Computed values

formula, theory, remark, hop frequency per pathway in the easiest direction at 25 °C [s⁻¹], hop frequency per pathway in the easiest direction at 100 °C [s⁻¹], hop frequency per pathway in the easiest direction at 250 °C [s⁻¹], hop frequency per pathway in the easiest direction at 400 °C [s⁻¹]
single Cu adatom on Cu(100) with a 3:1 Cu:Ru mixed surface layer, transition-state theory on RPBE with PBEsol's prefactor, not checked against measurements; the slab's magnetism may be an artefact; the added element's arrangement is assumed, 1600, 120000, 1.7e+07, 2.5e+08